Computed values

rev-vdW-DF2 gives CH₃CH(CH₃)OH adsorbed on the MeCp-precovered Ru(0001) surface (1.9 MeCp/nm²) (1.59 nm² cell) a sum of net atomic Bader charges over the adsorbate of -0.04 e, a Δφ on adsorption of -0.28 eV and a maximum harmonic vibrational wavenumber of the adsorbate of 3258 cm-1. r²SCAN+rVV10 predicts that BuSH adsorbed on bare monoclinic HfO2(-111) (coverage 0.76 per nm², intact) has an adsorbate charge state from Bader charge analysis (net charge, electron gain negative) of 0.04 e and a ΔE_vac on adsorption of -0.34 eV. rev-vdW-DF2 predicts that CH4 adsorbed on Al-terminated Al3Ta(110) precovered with 17.9 Ta per nm² (1.4 nm² cell) has a sum of net atomic Bader charges over the adsorbate of -0.05 e, a Δφ on adsorption of -0.27 eV and a maximum harmonic vibrational wavenumber of the adsorbate of 3078 cm-1. r²SCAN+rVV10 predicts that SiH₂I₂ on an initially clean (100) surface of MgO (coverage 0.71 per nm², intact) has an adsorbate charge state from Bader charge analysis (net charge, electron gain negative) of -0.07 e and a ΔE_vac on adsorption of 1.12 eV. rev-vdW-DF2 gives Ni(CH₂CHCH) on SiCl-precovered (8.6 nm⁻²) Ni-terminated δ-Ni₂Si(100), b<a<c (1.05 nm² cell) (remark: the layer rearranges into a higher form than its reference, and a lower one may exist; the layer has a lower arrangement that the search missed) a sum of net atomic Bader charges over the adsorbate of -0.98 e, a Δφ on adsorption of -0.04 eV and a maximum harmonic vibrational wavenumber of the adsorbate of 3167 cm-1. r²SCAN+rVV10 predicts that ZnEt2 adsorbed on bare monoclinic WO3(001) (coverage 0.92 per nm², intact) (remark: the gap nearly closes, so it's sensitive to the cell and method; at best metastable, as a reacted form is lower in r2SCAN+rVV10) has an adsorbate charge state from Bader charge analysis (net charge, electron gain negative) of 0.13 e and a ΔE_vac on adsorption of -0.42 eV. r²SCAN+rVV10 predicts that hexafluoroacetylacetone (enol) adsorbed on bare β-Si3N4(0001) (coverage 0.67 per nm², intact) (remark: the surface is metastable, as it has a lower form; at best metastable, as a reacted form is lower in r2SCAN+rVV10) has an adsorbate charge state from Bader charge analysis (net charge, electron gain negative) of -1.04 e and a ΔE_vac on adsorption of -0.04 eV. rev-vdW-DF2 predicts that cyclo-C(CH₂CH₃)(SiCl)CHCHCHCH adsorbed on the Co/Si-terminated CoSi₂(110) surface has a sum of net atomic Bader charges over the adsorbate of -0.91 e, an adsorption-induced work function shift Δφ for a surface area of 1.21 nm² per adsorbate of -0.41 eV and a maximum harmonic vibrational wavenumber of the adsorbate of 3092 cm-1. rev-vdW-DF2 predicts that WCl₅ adsorbed at 4.8 CH₃ nm⁻² precoverage on the Si-terminated tetragonal WSi₂(112) surface (1.24 nm² cell) (remark: an adsorbed state may be short-lived) has a sum of net atomic Bader charges over the adsorbate of -0.37 e, a Δφ on adsorption of 1.19 eV and a maximum harmonic vibrational wavenumber of the adsorbate of 388 cm-1. rev-vdW-DF2 gives MoH2Cp2 adsorbed on Si-terminated tetragonal MoSi2(112) precovered with 19.4 Mo per nm² (1.65 nm² cell) (remark: an adsorbate's ring lies on the surface, and has nearly left its metal; an adsorbed state may be short-lived) a sum of net atomic Bader charges over the adsorbate of -1.20 e, a Δφ on adsorption of -0.75 eV and a maximum harmonic vibrational wavenumber of the adsorbate of 3150 cm-1. rev-vdW-DF2 predicts that CH₂ adsorbed on the MeCp-precovered Rh(111) surface (1.9 MeCp/nm²) (1.57 nm² cell) has a sum of net atomic Bader charges over the adsorbate of -0.32 e, a Δφ on adsorption of -0.06 eV and a maximum harmonic vibrational wavenumber of the adsorbate of 2927 cm-1. rev-vdW-DF2 gives CH₃ on the Co/Si-terminated CoSi(100) surface at an initial Si adatom coverage of 13.7 nm⁻² (1.17 nm² cell) a sum of net atomic Bader charges over the adsorbate of -0.62 e, a Δφ on adsorption of -0.19 eV and a maximum harmonic vibrational wavenumber of the adsorbate of 3025 cm-1. r²SCAN+rVV10 gives NH₂ on an initially clean (100) surface of TiC (coverage 0.82 per nm², intact) an adsorbate charge state from Bader charge analysis (net charge, electron gain negative) of -0.39 e, a ΔΦ of -0.50 eV and a modulus of the adsorbate's Hirshfeld-projected spin magnetic moment of 0.00 μB. r²SCAN+rVV10 predicts that acetic acid adsorbed on chlorinated α-Al2O3(0001), with 5.1 terminal Cl and 5.1 bridging OH per nm² (coverage 0.73 per nm², intact) has an adsorbate charge state from Bader charge analysis (net charge, electron gain negative) of -0.01 e and a ΔE_vac on adsorption of -0.93 eV. r²SCAN+rVV10 predicts that CoCp2 adsorbed on bare Pd(111) (coverage 0.95 per nm², intact) (remark: partly dissociated, with a bond stretched by over 18%) has an adsorbate charge state from Bader charge analysis (net charge, electron gain negative) of 0.23 e, a ΔΦ of -1.24 eV and a modulus of the adsorbate's Hirshfeld-projected spin magnetic moment of 2.09 μB. rev-vdW-DF2 gives SiCl4 adsorbed on Si-terminated C54-TiSi2(111) precovered with 8.8 Br per nm² (1.36 nm² cell) (remark: the surface itself rearranges; the layer has a lower arrangement that the search missed; may include a further rebuilding of the surface; the layer is metastable) a sum of net atomic Bader charges over the adsorbate of -0.01 e, a Δφ on adsorption of -0.05 eV and a maximum harmonic vibrational wavenumber of the adsorbate of 595 cm-1. r²SCAN+rVV10 gives ZrCl₄ on AlN(101̄0) with every surface Al bonded to one F and every surface N bonded to one H (coverage 1.08 per nm², intact) an adsorbate charge state from Bader charge analysis (net charge, electron gain negative) of 0.04 e and a ΔE_vac on adsorption of 0.76 eV. r²SCAN+rVV10 predicts that CoCp(CO)2 adsorbed on chlorinated rutile TiO2(110), with 2.6 terminal Cl and 2.6 bridging Cl per nm² (coverage 0.87 per nm², intact) has an adsorbate charge state from Bader charge analysis (net charge, electron gain negative) of 0.08 e and a ΔE_vac on adsorption of -0.98 eV. rev-vdW-DF2 predicts that AlH₃Cl adsorbate on Ni₂Al₃(101̄1), Al-terminated has a sum of net atomic Bader charges over the adsorbate of -1.29 e, an adsorption-induced work function shift Δφ for a surface area of 1.21 nm² per adsorbate of 0.70 eV and a maximum harmonic vibrational wavenumber of the adsorbate of 1524 cm-1. rev-vdW-DF2 gives Sc(Me-amd)3 adsorbed on Al/Sc-terminated Al3Sc(111) precovered with 10.3 Sc per nm² (2.03 nm² cell, Me-amd: N,N'-dimethylacetamidinate) (remark: the surface itself rearranges) a sum of net atomic Bader charges over the adsorbate of -5.25 e, a Δφ on adsorption of -1.10 eV and a maximum harmonic vibrational wavenumber of the adsorbate of 2988 cm-1. rev-vdW-DF2 predicts that CH₂C(CH₂)N adsorbate on NiAl(100), Al-terminated has a sum of net atomic Bader charges over the adsorbate of -2.33 e, an adsorption-induced work function shift Δφ for a surface area of 1.0 nm² per adsorbate of -0.11 eV and a maximum harmonic vibrational wavenumber of the adsorbate of 3049 cm-1. rev-vdW-DF2 predicts that CH₃CH₂OH adsorbed on the MeCp-precovered Ir(111) surface (1.9 MeCp/nm²) (1.61 nm² cell) has a sum of net atomic Bader charges over the adsorbate of 0.02 e, a Δφ on adsorption of -0.27 eV and a maximum harmonic vibrational wavenumber of the adsorbate of 3417 cm-1. rev-vdW-DF2 predicts that RhF6 adsorbed on Si-terminated MnP-type RhSi(011) (axes b < a < c) precovered with 12.6 Si per nm² (1.58 nm² cell) (remark: the surface itself rearranges; the layer rearranges into a higher form than its reference, and a lower one may exist; an adsorbed state may be short-lived; it may split as it lands; the search may have missed a lower arrangement of the layer) has a sum of net atomic Bader charges over the adsorbate of -3.07 e, a Δφ on adsorption of 1.00 eV and a maximum harmonic vibrational wavenumber of the adsorbate of 600 cm-1. rev-vdW-DF2 gives SiH₃SiHSiH₃(ads) on Mo₃Si(110) (Si-term., 3.7 PF₃/nm² preadsorbed) (1.35 nm² cell) (remark: the layer rearranges into a higher form than its reference, and a lower one may exist) a sum of net atomic Bader charges over the adsorbate of 0.02 e, a Δφ on adsorption of -0.43 eV and a maximum harmonic vibrational wavenumber of the adsorbate of 2191 cm-1. rev-vdW-DF2 gives CH₃ adsorbed on the Mo(110) surface with 2.3 preadsorbed EtCp ligands per nm² (1.75 nm² cell) a sum of net atomic Bader charges over the adsorbate of -0.54 e, a Δφ on adsorption of 0.00 eV and a maximum harmonic vibrational wavenumber of the adsorbate of 2848 cm-1. rev-vdW-DF2 gives SiF2N(CH3)2 adsorbed on Si/Ti-terminated Ti5Si3(0001) (remark: the program warned about an electronic state) a sum of net atomic Bader charges over the adsorbate of -0.75 e, an adsorption-induced work function shift Δφ for a surface area of 1.44 nm² per adsorbate of -0.21 eV and a maximum harmonic vibrational wavenumber of the adsorbate of 3027 cm-1. rev-vdW-DF2 predicts that Si₂Cl₆(ads) on NiSi(111) (Ni/Si-terminated, precovered with Cp at 1.9 × 10¹⁴ cm⁻²) (1.54 nm² cell) has a sum of net atomic Bader charges over the adsorbate of -0.07 e, a Δφ on adsorption of 0.17 eV and a maximum harmonic vibrational wavenumber of the adsorbate of 582 cm-1. r²SCAN+rVV10 predicts that CO₂ on C-type (bixbyite) Y₂O₃(111) after fluorination to 3.1 bridging F per square nanometre (coverage 0.52 per nm², intact) has an adsorbate charge state from Bader charge analysis (net charge, electron gain negative) of -0.33 e and a ΔE_vac on adsorption of 0.43 eV. rev-vdW-DF2 predicts that CH₂C(ads) on (Al,Rh)-terminated RhAl(110) with AlCl(ads) already present at 4.9 nm⁻² (1.01 nm² cell) has a sum of net atomic Bader charges over the adsorbate of -0.92 e, a Δφ on adsorption of -0.20 eV and a maximum harmonic vibrational wavenumber of the adsorbate of 3042 cm-1. r²SCAN+rVV10 gives C₂H₄ on mono-Cl-terminated Ge(100)-(2×1), both dimer atoms carrying one Cl each (coverage 0.78 per nm², intact) (remark: at best metastable, as a reacted form is lower in r2SCAN+rVV10) an adsorbate charge state from Bader charge analysis (net charge, electron gain negative) of 0.00 e and a ΔE_vac on adsorption of -0.04 eV. r²SCAN+rVV10 predicts that CH4 adsorbed on bare Si(111), with adatoms and rest atoms (2×2) (coverage 0.65 per nm², intact) has an adsorbate charge state from Bader charge analysis (net charge, electron gain negative) of -0.02 e and a ΔE_vac on adsorption of -0.04 eV. rev-vdW-DF2 predicts that CH adsorbed on Si-terminated NbSi2(10-12) precovered with 2.0 N per nm² (1.53 nm² cell) (remark: the surface itself rearranges; the search may have missed a lower arrangement of the layer) has a sum of net atomic Bader charges over the adsorbate of -1.69 e, a Δφ on adsorption of -0.06 eV and a maximum harmonic vibrational wavenumber of the adsorbate of 3028 cm-1.